## polar orthorhombic Hf<sub>0.5</sub>Zr<sub>0.5</sub>O<sub>2</sub> with Ge substituting for 6.25% of the cations, (111) film at +1% biaxial strain, one quasi-random Hf15Zr15Ge2O64 cell, single domain, axis 1 the long one and 3 along the polarization as counted from fluorite
LDA results
remark: not checked against measurements
e<sub>33</sub>: -1.77 C/m²
e<sub>31</sub>: -2.12 C/m²
e<sub>32</sub>: -1.79 C/m²
e<sub>15</sub>: -0.39 C/m²
e<sub>24</sub>: 0.81 C/m²

## wurtzite AlN with Lu on 16.7% of the cation sites, (0001) film at -3% biaxial strain, one quasi-random Al40Lu8N48 cell, single domain
r2SCAN+rVV10 results
remark: not checked against measurements
e<sub>33</sub>: 1.13 C/m²
e<sub>31</sub>: -0.77 C/m²
e<sub>15</sub>: -0.56 C/m²
effective thin-film piezoelectric coefficient e<sub>31</sub>,f: -1.17 C/m²

## Zn and Si co-doped wurtzite AlN (8.33% and 8.33% of cation sites, respectively), (0001) film at -2% biaxial strain, one quasi-random Al40Zn4Si4N48 cell, single domain
PBEsol results
remark: not checked against measurements
e<sub>33</sub>: 1.13 C/m²
e<sub>31</sub>: -0.74 C/m²
e<sub>15</sub>: -0.48 C/m²
effective thin-film piezoelectric coefficient e<sub>31</sub>,f: -1.04 C/m²

## vacancy-compensated Mg-doped Pca2₁ HfO<sub>2</sub>, Mg on 9.38% of cation sites and vacancies on 4.69% of O sites, stress-free, one quasi-random Hf29Mg3O61 cell, single domain, axis 1 the long one and 3 along the polarization as counted from fluorite
HSE06 results
remark: not checked against measurements; functionals disagree widely
e<sub>33</sub>: -0.71 C/m²

## vacancy-compensated Lu-doped Pca2₁ ZrO<sub>2</sub>, Lu on 6.25% of cation sites and vacancies on 1.56% of O sites, (111) film at -2% biaxial strain, one quasi-random Zr30Lu2O63 cell, single domain, axis 1 the long one and 3 along the polarization as counted from fluorite
r²SCAN results
remark: not checked against measurements
e<sub>33</sub>: -1.63 C/m²
e<sub>31</sub>: -0.94 C/m²
e<sub>32</sub>: -1.83 C/m²
e<sub>15</sub>: -0.11 C/m²
e<sub>24</sub>: 0.78 C/m²

## vacancy-compensated Ga-doped Pca2₁ ZrO<sub>2</sub>, Ga on 6.25% of cation sites and vacancies on 1.56% of O sites, (001) film at -2% biaxial strain, one quasi-random Zr30Ga2O63 cell, single domain, axis 1 the long one and 3 along the polarization as counted from fluorite
PBEsol results
remark: not checked against measurements; functionals disagree widely
e<sub>33</sub>: -0.34 C/m²

## wurtzite Al0.75Sc0.25N with Zn on 8.33% of the cation sites and Ti on 8.33% of the cation sites, stress-free, one quasi-random Al28Sc12Ti4Zn4N48 cell, single domain
HSE06 results
remark: not checked against measurements
e<sub>33</sub>: 2.39 C/m²
e<sub>31</sub>: -0.63 C/m²
e<sub>15</sub>: -0.22 C/m²
effective thin-film piezoelectric coefficient e<sub>31</sub>,f: -2.07 C/m²

## wurtzite Al0.67Sc0.33N with La on 16.7% of the cation sites, (0001) film at +1% biaxial strain, one quasi-random Al24Sc16La8N48 cell, single domain
r²SCAN results
remark: not checked against measurements
e<sub>33</sub>: 2.20 C/m²
e<sub>31</sub>: -0.65 C/m²
e<sub>15</sub>: -0.40 C/m²
effective thin-film piezoelectric coefficient e<sub>31</sub>,f: -1.95 C/m²

## vacancy-compensated Al-doped Pca2₁ Hf<sub>0.5</sub>Zr<sub>0.5</sub>O<sub>2</sub>, Al on 6.25% of cation sites and vacancies on 1.56% of O sites, (001) film at -3% biaxial strain, one quasi-random Hf15Zr15Al2O63 cell, single domain, axis 1 the long one and 3 along the polarization as counted from fluorite
r2SCAN+rVV10 results
remark: not checked against measurements
e<sub>33</sub>: -0.21 C/m²
e<sub>31</sub>: -0.34 C/m²
e<sub>32</sub>: -1.61 C/m²
e<sub>15</sub>: 0.06 C/m²
e<sub>24</sub>: 1.01 C/m²

## polar orthorhombic Hf<sub>0.5</sub>Zr<sub>0.5</sub>O<sub>2</sub> with Ti substituting for 3.12% of the cations, stress-free, one quasi-random Zr16Hf15TiO64 cell, single domain, axis 1 the long one and 3 along the polarization as counted from fluorite
r2SCAN+rVV10 results
remark: not checked against measurements
e<sub>33</sub>: -1.66 C/m²
e<sub>31</sub>: -2.00 C/m²
e<sub>32</sub>: -1.87 C/m²
e<sub>15</sub>: -0.34 C/m²
e<sub>24</sub>: 0.68 C/m²

## wz-AlN with a cation-site Lu concentration of 8.33%, (0001) film at 0% biaxial strain, one quasi-random Al44Lu4N48 cell, single domain
PBEsol results
remark: not checked against measurements
e<sub>33</sub>: 1.78 C/m²
e<sub>31</sub>: -0.68 C/m²
e<sub>15</sub>: -0.33 C/m²
effective thin-film piezoelectric coefficient e<sub>31</sub>,f: -1.36 C/m²

## Zn and Ti co-doped wurtzite GaN (8.33% and 8.33% of cation sites, respectively), (0001) film at -2% biaxial strain, one quasi-random Ga40Zn4Ti4N48 cell, single domain
r²SCAN results
remark: not checked against measurements
e<sub>33</sub>: 0.53 C/m²
e<sub>31</sub>: -0.59 C/m²
e<sub>15</sub>: -0.33 C/m²
effective thin-film piezoelectric coefficient e<sub>31</sub>,f: -0.74 C/m²

## wurtzite AlN with Hf on 6.25% of the cation sites and compensating vacancies on 2.08% of the cation sites, (0001) film at +3% biaxial strain, one quasi-random Al44Hf3N48 cell, single domain
PBEsol results
remark: not checked against measurements
e<sub>33</sub>: 2.76 C/m²
e<sub>31</sub>: -0.48 C/m²
e<sub>15</sub>: -0.15 C/m²
effective thin-film piezoelectric coefficient e<sub>31</sub>,f: -1.94 C/m²

## polar orthorhombic (Pca21) Hf0.5Zr0.5O2 with Be on 3.12% of the cation sites and compensating vacancies on 1.56% of the O sites, (001) film at +2% biaxial strain, one quasi-random Zr16Hf15BeO63 cell, single domain, axis 1 the long one and 3 along the polarization as counted from fluorite
r2SCAN+rVV10 results
remark: not checked against measurements
e<sub>33</sub>: -1.91 C/m²
e<sub>31</sub>: -2.59 C/m²
e<sub>32</sub>: -1.78 C/m²
e<sub>15</sub>: -0.46 C/m²
e<sub>24</sub>: 0.51 C/m²

## wurtzite GaN with Ca on 8.33% of the cation sites and Ta on 4.17% of the cation sites, stress-free, one quasi-random Ga42Ca4Ta2N48 cell, single domain
PBEsol results
remark: not checked against measurements
e<sub>33</sub>: 0.97 C/m²
e<sub>31</sub>: -0.42 C/m²
e<sub>15</sub>: -0.29 C/m²
effective thin-film piezoelectric coefficient e<sub>31</sub>,f: -0.76 C/m²

## wurtzite Zn<sub>0.67</sub>Mg<sub>0.33</sub>O doped with Zr (2.08% of cation sites), charge-compensated by cation vacancies (2.08% of cation sites), stress-free, one quasi-random Zn30Mg16ZrO48 cell, single domain
LDA results
remark: not checked against measurements
e<sub>33</sub>: 1.86 C/m²
e<sub>31</sub>: -0.61 C/m²
e<sub>15</sub>: -0.43 C/m²
effective thin-film piezoelectric coefficient e<sub>31</sub>,f: -1.99 C/m²

## Pca2₁ Hf<sub>0.5</sub>Zr<sub>0.5</sub>O<sub>2</sub> with 6.25% Ga on cation sites and 3.12% F on anion sites, stress-free, one quasi-random Hf15Zr15Ga2O62F2 cell, single domain, axis 1 the long one and 3 along the polarization as counted from fluorite
LDA results
remark: not checked against measurements
e<sub>33</sub>: -1.65 C/m²
e<sub>31</sub>: -1.68 C/m²
e<sub>32</sub>: -1.58 C/m²
e<sub>15</sub>: -0.39 C/m²
e<sub>24</sub>: 0.77 C/m²

## vacancy-compensated Y-doped Pca2₁ Hf<sub>0.5</sub>Zr<sub>0.5</sub>O<sub>2</sub>, Y on 6.25% of cation sites and vacancies on 1.56% of O sites, (001) film at -3% biaxial strain, one quasi-random Hf15Zr15Y2O63 cell, single domain, axis 1 the long one and 3 along the polarization as counted from fluorite
LDA results
remark: not checked against measurements; functionals disagree widely
e<sub>33</sub>: -0.79 C/m²